crystal  symmetry  case  functional  remark  highest Γ-point phonon frequency [1/cm]
Ca<sub>3</sub>AlN<sub>3</sub>  P4/mmm  [001] axis strained by +2%, remaining dimensions unchanged  HSE  without LO-TO splitting  991
ordered In<sub>0.25</sub>Ga<sub>0.75</sub>P<sub>0.75</sub>As<sub>0.25</sub>  P3m1  -  GFN1-xTB (tight binding)  without LO-TO splitting  365
YAgSe<sub>2</sub>  P2/m  same cell size and shape as YAgS<sub>2</sub>  r²SCAN  without LO-TO splitting  251
PtCu3  I4/mmm  -  PET-OMAD-S (machine-learned potential)  without LO-TO splitting  239